DFT results

Compound	System	Method	Remark	Ge-H bond distance [Å]	d(Ge–Ge) [Å]	Germanium–nitrogen bond distance to the adsorbate [Å]
Si<sub>0.5</sub>Ge<sub>0.5</sub>(100)-2×1 with 1 ML of H (one on every dimer atom)	surface Ge atom (bonded to H and 2 Ge, and to N of the adsorbate; level with the adsorbate-free surface's top heavy atom) beside reacted NF3 (split into F2N (on Ge) and F (on Si)), coverage 0.82 per nm²	r²SCAN+rVV10	one random arrangement of the alloy; other products may be lower	1.54	2.43	1.98